Computed values

Formula  Symmetry  Theory  Formation energy per atom [eV per atom]
monoclinic NbSb<sub>2</sub>  C2/m, monoclinic  r2SCAN  -0.3